{"formula": "amorphous Al₂O₃ with a surface OH density of 7.2 nm⁻²", "case": "C atom (bonded to H, 2 C and Co; one of 5 alike) of intact adsorbed CoCp(CO)2, areal coverage of 0.90 per square nanometer", "xc": "r2SCAN ΔSCF on r2SCAN+rVV10 geometries", "remark": "not checked against measurements; one small patch, and a learned potential made the glass; the surface is metastable, as it has a lower form", "core-level C 1s binding-energy shift (relative to C bonded to H, 2 C and Co in gaseous CoCp(CO)2) [eV]": -0.11, "initial-state part of the C 1s shift (relative to C bonded to H, 2 C and Co in gaseous CoCp(CO)2) [eV]": 0.62}
{"formula": "(2×2)-O/Ru(0001) (0.25 ML, hcp hollow)", "case": "C atom (in C14H17Ru; bonded to 2 H and C, and to 2 Ru of the surface) of the adsorbed product of the step Ru(EtCp)2 → C14H17Ru* + H* (Ru(EtCp)2 dissociates at a C-H bond of an ethyl's CH3), areal coverage of 0.99 per square nanometer", "xc": "PBEsol ΔSCF on r2SCAN+rVV10 geometries", "remark": "not checked against measurements; the product may have lower forms", "core-level C 1s binding-energy shift (relative to C bonded to H, 2 C and Ru in gaseous Ru(EtCp)2, the lower in binding energy of 2 such, after adding the adsorbate-free surface's work function) [eV]": -0.92}